Crystal  Symmetry  Case  expt.  Functional  Workfunction [eV]
tetragonal CrSi₂ (chromium disilicide)  I4/mmm  (101)-oriented surface, no spin  CrSi2 (P6222): work function = 3.9 eV (approximate mid-value of reported values)  r2SCAN  5.01
tetragonal AgAs₂P(100)  I4̄2d  -  -  r2SCAN+rVV10  4.66
orthorhombic NaCdBi(013)  Pnma  -  -  r2SCAN  3.91
orthorhombic HfZn₃(021)  Cmcm  -  -  r2SCAN  4.67
Ni4GaAl2  I4/mmm  (110) surface, no spin  -  r2SCAN  4.88
LaCoSi2  Cmcm  (110) surface  -  r2SCAN  2.72
ZrNb3Fe6Ga2  P3m1  (11-20) surface  -  r2SCAN  4.17
hexagonal YNi₂Al₃(101̄0)  P6/mmm  no spin  -  r2SCAN  4.30
hexagonal U₂ZnGa₃(112̄0)  P6₃/mmc  -  -  r2SCAN  4.06
MnPdZn  P4/mmm  (110) surface  -  r2SCAN  4.39
Th2Se3  Pnma  (102) surface  -  r2SCAN  3.81
orthorhombic NbV₂S(021)  Cmcm  -  -  r2SCAN  4.14
cubic TiRe(310)  Pm3̄m  -  -  r2SCAN  3.78
Mo3Mn  P4/mmm  (211) surface  -  r2SCAN  4.04
tetragonal Cu₃BeTe₄(101)  I4̄2m  -  -  r2SCAN+rVV10  5.09
tetragonal MnCu(211)  P4/mmm  -  -  r2SCAN  4.07